AlCTa<sub>2</sub> MAX phase / BEEF-vdW / density of states within about 0.4 eV of the Fermi energy 0.311 states/eV per atom
CuMg<sub>4</sub>Pd<sub>5</sub> (space group P4/mmm), platinum replacing palladium (next to 4 Cu, 4 Mg and 6 Pd), substituted fraction x = 1/20 / DFT-r2SCAN / a-axis length 3.165 Å / cell parameter along the c axis 15.10 Å / mean dopant-site bond length (CN = 14) 2.839 Å / relative change in volume per atom -0.011 %
NbO<sub>5</sub>V (space group Pnma), gold replacing vanadium, substituted fraction x = 1/4 / DFT-HSE06 (remark: doubtful: the moment doesn't fit the electron count, so bands are partly filled on this k-mesh) / calculated gap between the highest occupied and lowest unoccupied levels 0.000 eV / cell spin magnetic moment 1 μ_B / maximum atom-resolved spin moment 0.422 μ_B
C<sub>3</sub>NS<sub>4</sub>Y<sub>8</sub> (space group R-3m), neutral sulfur vacancy defect (site 1 of 2), calculated in a cell of 32 atoms / HSE03 / density of states within about 0.4 eV of the Fermi energy 0.179 states/eV per atom
La2Au3Zn6 (space group P31m), neutral Au vacancy, 33-atom cell / DFT-r2SCAN / density of states within about 0.4 eV of the Fermi energy 0.552 states/eV per atom
Cd3Zn4O7 (space group Cm), Y substituting for Zn (site 4 of 4), 1 in 8 / DFT-r2SCAN / a-axis length 14.89 Å / unit cell dimension b 3.387 Å / cell parameter along the c axis 8.381 Å / mean dopant-site bond length (CN = 4) 2.149 Å / relative change in volume per atom 3.928 %
InNb<sub>2</sub>Ru<sub>3</sub> (space group P4/mmm) / DFT-HSE06 / calculated E<sub>g</sub> 0.00 eV
Cu5Si2S7 (space group P1), Ni substituting for Cu (site 3 of 3), 1 in 10 / DFT-r2SCAN / a-axis length 5.255 Å / unit cell dimension b 6.326 Å / cell parameter along the c axis 8.160 Å / mean dopant-site bond length (CN = 4) 2.265 Å / relative change in volume per atom -0.108 %
AgCaGa<sub>4</sub> (110) surface (space group C2/m), d<sub>slab</sub> = 15.3 Å / r2SCAN+SOC (remark: doubtful: it includes the strain energy of another functional's geometry) / specific surface energy 0.76 J/m2
Ru3PtNi2 (space group Pmma) / DFT-PBEsol / density of states within about 0.4 eV of the Fermi energy 1.449 states/eV per atom
CdZn2Se3 (space group Cc), (010) surface, 18.4 Å film / r2SCAN+D4 / electron affinity (EA) 4.07 eV
In<sub>2</sub>Pt (space group Fm-3m), gallium replacing indium, substituted fraction x = 1/16 / PET-OMAD-S (machine-learned potential) / ΔE<sub>sub</sub> 0.04 eV
S<sub>7</sub>SeVW<sub>3</sub> (space group Pm), neutral sulfur vacancy defect (site 2 of 7), calculated in a cell of 24 atoms / GFN1-xTB (tight binding) (remark: doubtful: it relaxed to a cell whose proportions differ from the given one's by over 8%) / density of states within about 0.4 eV of the Fermi energy 0.446 states/eV per atom
BaBi<sub>3</sub> (space group C2/m) / DFT-r2SCAN / density of states within about 0.4 eV of the Fermi energy 0.268 states/eV per atom
Pd2Si (space group P31m), Ni substituting for Si (site 2 of 2), 1 in 9 / DFT-PBEsol (remark: doubtful: the result may have an error that comes from the set-up or the analysis) / mean dopant-site bond length (CN = 9) 2.602 Å
AlIn<sub>6</sub>Mg<sub>5</sub> (space group Immm), neutral magnesium on the indium site (next to 1 Al, 4 In and 7 Mg), calculated in a cell of 36 atoms / PBEsol+D3(BJ) / density of states within about 0.4 eV of the Fermi energy 0.407 states/eV per atom
Al<sub>2</sub>Pt<sub>3</sub>Sc (10-10) surface (space group P6<sub>3</sub>/mmc), d<sub>slab</sub> = 11.1 Å / DFT-r2SCAN / density of states within about 0.2 eV of the Fermi energy 0.509 states/eV per atom
Fe<sub>3</sub>Ge<sub>2</sub> (10-11) surface (space group R-3m), d<sub>slab</sub> = 12.5 Å / MACE-MPA-0 (machine-learned potential) / specific surface energy 1.33 J/m2
Ag<sub>3</sub>CuP<sub>4</sub>Se<sub>4</sub> (space group Pm) / DFT-r2SCAN / V/N 21.8 Å3/atom
Sc4RhAu2Ag (space group R-3m), (11-20) surface, 11.8 Å film / SevenNet-0 (machine-learned potential) / specific surface energy 0.82 J/m2
Co<sub>2</sub>Ge<sub>2</sub>Ni (space group Pmma), indium replacing germanium (9-fold site), substituted fraction x = 1/12 / SCAN+rVV10 (remark: doubtful: it includes the strain energy of another functional's geometry) / ΔE<sub>sub</sub> 1.11 eV
Ir<sub>2</sub>Se<sub>2</sub>Te<sub>4</sub>V (space group Cm) / PBEsol+DMFT / calculated E<sub>g</sub> 0.00 eV
AgPPd<sub>5</sub> (space group P4/mmm), mercury replacing silver, substituted fraction x = 1/4 / r2SCAN+SOC / density of states within about 0.4 eV of the Fermi energy 0.464 states/eV per atom
tetragonal perovskite potassium metaniobate / TASK / calculated widest DOS gap near the Fermi level E<sub>F</sub> 2.428 eV / calculated gap between the highest occupied and lowest unoccupied levels 2.428 eV